Formula  Method  Remark  Result
Zr2N2S(0001)/WSe2(0001) interface  r2SCAN+rVV10 with HSE06 band edges  -  valence band offset ΔE_v (positive if lower in WSe2) -0.484 eV; conduction band offset ΔE_c (positive if lower in WSe2) -0.469 eV
LaCd(110) on Cu2CdGeSe4(001)  r2SCAN+rVV10 with HSE06 band edges  this method failed a lab check: a barrier's change between two metals on one substrate  φ_Bn 0.326 eV; φ_Bp 0.502 eV